{"formula": "tetragonal LaZr2Ir2 intermetallic", "sg": "I4/mmm", "case": "(100) slab, 4.5 Å film", "xc": "PET-OMAD-S (machine-learned potential)", "surface formation energy [J m⁻²]": 1.40}
{"formula": "trigonal Mg2Cd4Se5Te", "sg": "P3m1", "xc": "DFT-HSE06", "calculated widest gap in the density of states around EF [eV]": 1.156, "calculated energy of the lowest unoccupied state relative to the highest occupied state [eV]": 1.156}
{"formula": "tetragonal NbRhPtCu intermetallic", "sg": "I-4m2", "case": "(100) slab, 7.8 Å film", "xc": "DFT-PBEsol", "work function [eV]": 4.74}
{"formula": "monoclinic ordered InCl0.6I0.4", "sg": "C2/m", "xc": "DFT-HSE06", "cell volume per atom [Å³ per atom]": 37.9}
{"formula": "PtPdNi2 intermetallic", "case": "thin film exposing the (11-20) face, about 8 Å thick", "xc": "DFT-HSE06", "calculated band-gap energy [eV]": 0.00}
{"formula": "CdZnS2", "sg": "Pmn21", "case": "(100) surface, 3.9 Å film", "xc": "vdW-DF-C09", "EA [eV]": 3.35}
{"formula": "spinel zinc aluminum selenide", "xc": "DFT-r2SCAN", "GH [GPa]": 39.33, "isotropic Young's modulus in the Voigt–Reuss–Hill (VRH) scheme [GPa]": 100.7, "C11 [GPa]": 105.7, "C12 [GPa]": 61.48, "C44 [GPa]": 57.80, "Voigt-Reuss-Hill Poisson ratio ν_VRH": 0.280}
{"formula": "tetragonal CsAgCl2", "case": "(001) slab, 9.7 Å film", "xc": "DFT-r2SCAN", "EA [eV]": 2.50}
{"formula": "potassium lithium sulfide (KLiS)", "case": "thin film exposing the (100) face, about 13 Å thick, with Na for the outermost K", "xc": "HISS+SOC", "EA [eV]": 1.60}
{"formula": "TiRhCuSn", "sg": "F-43m", "case": "neutral Cu vacancy, 32-atom cell, from the pure elements", "xc": "DFT-PBEsol", "E_f [eV]": -0.23}
{"formula": "InAl4N5", "sg": "I-4", "case": "(100) surface, 10.6 Å film", "xc": "MGGAC", "IP [eV]": 6.19}
{"formula": "η-Ti4Cu2O", "xc": "PBEsol+DMFT", "largest screened d-shell local moment in the paramagnetic phase [μB]": 0.432, "highest instantaneous on-site magnetic moment of the d electrons [μB]": 1.687}